Formula	Symmetry	Functional	Mean density of states in a window of roughly ±0.4 eV centred on E<sub>F</sub> [states/eV per atom]
NbRhPtPd	I-4m2	AM05	0.706